DFT results

Q: What does HSE06@PBE give for ordered Ge$_{0.5}$Si$_{0.5}$O$_2$ (I4$_1$md, #109)?
A: The theoretical band gap is 4.59 eV.